Computed values

With DFT-PBE, we obtain for the (100) face of tetragonal CuBiOTe in P4/nmm (4.1 Å film) a mean distance to the closest neighbouring atom of 2.289 Å, a geometric slab thickness excluding atomic radii of 2.489 Å and a min. internuclear distance of 2.123 Å.
Calculations on Pd5AuAl9 in C2/m (close pair) with DFT (r2SCAN) yield a minimum Au–Au separation of 3.028 Å.
Calculations on rock-salt HfC in Fm-3m with PW91 (remark: doubtful) yield a mean density of states in a window of roughly ±0.4 eV centred on EF of 0.139 states/eV per atom.
Calculations on a neutral In interstitial in monoclinic InAlN2 in Cm (36-atom cell) with PBE+D3 (remark: doubtful: the moment doesn't fit the electron count, so bands are partly filled on this k-mesh) yield a total spin moment ms of the cell of 0.505 μ_B and a largest local spin magnetic moment μ_spin of 0.085 μ_B.